Calculated properties

Compound  Space group  Case  Theory  Remark  Result
a-In-Ga-Zn-O (In:Ga:Zn = 3:2:1) containing an H_i defect  -  charge: -1, H–In bonds: 1.76 Å and 2.23 Å, nearest O to H: 2.57 Å  r2SCAN meta-GGA  a learned potential made the glass; this method's wavenumbers just missed their lab check  highest harmonic wavenumber of H 1657 cm⁻¹; net Bader charge of H -0.39 e
the reaction NHN* → NH* + N* on N/Ti-terminated TiN(100)  -  -  RPBE//rev-vdW-DF2  a much lower path may exist  transition-state energy relative to the adsorbed reactant 1.92 eV
ScPt2Si  Cmcm  r2SCAN cell and atomic positions, with b > c > a  PBEsol + Boltzmann transport with a constant mean free path  the same calculation in r2SCAN missed its lab check; a component's sign depends on the scattering that is assumed; so anisotropic that a polycrystal's value can lie far from the mean  initial slope dρ_H/dB of the ordinary Hall resistivity for B ∥ a at 295 K (negative if electron-like) -6.00 ×10⁻¹⁰ m³/C; 295 K ordinary Hall coeff. (low field, B along b, − for electrons, + for holes) 2.32 ×10⁻¹⁰ m³/C; 295 K low-field ordinary Hall coefficient (B along c, electrons negative, holes positive) 2.91 ×10⁻¹⁰ m³/C; ordinary Hall effect (OHE) coefficient averaged over orientations at 295 K (weak field, negative for electrons) -0.256 ×10⁻¹⁰ m³/C
atomic O adsorbed on Si-terminated tetragonal MoSi2(112) precovered with 7.3 O per nm²  -  1.24 nm² cell  rev-vdW-DF2  the surface itself rearranges; the layer rearranges into a lower form than its reference; the layer has a lower arrangement that the search missed; may include a further rebuilding of the surface  net adsorbate charge (Bader partitioning of the electron density) -1.64 e; Δφ on adsorption 0.13 eV; ω_max of the adsorbate (harmonic) 624 cm⁻¹